Q: What does mBEEF give for C2H9N4Te4P [Cc] (remark: doubtful: it includes the strain energy of another functional's geometry)?
A: The ΔHf is 0.0 eV per atom.

Task: estimate the PET-MAD-S 1.6+D3(BJ) (machine-learned potential) result for Sc2In2N3F3 [C2].
Answer: ΔHf -2.0 eV per atom

Task: estimate the WC result for Ca₂HfTiO₆ [I4/m].
Answer: calculated minimum vertical band gap 2.992 eV

Q: What does r²SCAN give for PbSbSe₂I [C2/m]?
A: The atomic volume is 33 Å³/atom.

Q: What does HSE06 give for Ti2ZrC [P63/mmc]?
A: The lowest optical-branch frequency at the BZ center (negative for an imaginary mode) is 32.07 cm^-1.

Task: estimate the PBEsol+DMFT result for La₄RhAg₂In [R-3m] (biaxial ε∥ = +1%, (0001) plane).
Answer: largest paramagnetic-state d-shell local moment at long times 0.028 μ_B, maximum short-time (τ = 0) d-shell moment 1.202 μ_B and quasiparticle mass renormalisation 1.008

Task: estimate the r2SCAN+rVV10+SOC result for Mg₃RuPd₂InPb₂ [Amm2].
Answer: electronic density of states near the Fermi level (within about 0.2 eV) 0.423 states/eV per atom

Task: estimate the vdW-DF result for NiRu₇ [Fm-3m].
Answer: electronic density of states near the Fermi level (within about 0.2 eV) 0.959 states/eV per atom

Task: estimate the rev-vdW-DF2 result for NbMo₃Se₃Te₅ [P3m1].
Answer: ΔHf -0.4 eV per atom

Task: estimate the SevenNet-0 (machine-learned potential) result for Sn₂GePb [I-42d].
Answer: modulus of rigidity (Hill average) 5.54 GPa, VRH-averaged elastic modulus E 15.74 GPa, elastic tensor component C11 41.22 GPa, elastic tensor component C12 32.52 GPa, elastic tensor component C13 27.81 GPa and elastic tensor component C33 38.66 GPa

Q: What does GGA-PBEsol give for Ga₂Si₂S₅O [Cm]?
A: The atomic volume is 18 Å³/atom.

Q: What does r²SCAN give for Rb2Au6SnSi [R3m]?
A: The median ħω of optical transitions is 1.460 eV.

Task: estimate the ωB97X result for Cs₂LiCrH₆ [P-3m1] (ferromagnetically ordered).
Answer: calculated bandgap 9.5 eV

Task: estimate the HSE06 result for Ni₂AuIn₂ [P3m1].
Answer: B0 119 GPa

Q: What does HSE06 give for Co₂Al₂Sn [P-3m1]?
A: The calculated bandgap is 0.0 eV.

Task: estimate the r2SCAN0 result for C₇H₄BrNO [P2₁] (1 GPa).
Answer: calculated minimum vertical band gap 4.410 eV